{"formula": "Ta₅Pt₂", "sg": "I4/mmm, no. 139", "xc": "SevenNet-0 (machine-learned potential)", "remark": "without LO-TO splitting", "highest Γ-point phonon frequency [cm^-1]": 143}
{"formula": "InNi₂Sn", "sg": "P4/mmm, no. 123", "xc": "DFT (LDA)", "calculated energy gap [eV]": 0.00}
{"formula": "TaAsO5", "sg": "P4/nmm", "case": "-3.6% uniaxial strain along [110], other dimensions held", "xc": "DFT (PBEsol)", "calculated energy gap [eV]": 3.70}
{"formula": "orthorhombic MoB", "case": "(010) plane strained biaxially by -0.5%", "xc": "DFT (r2SCAN)", "longest center-to-vertex distance in the B coordination polyhedron [Å]": 1.839, "(010) out-of-plane strain [%]": 0.402}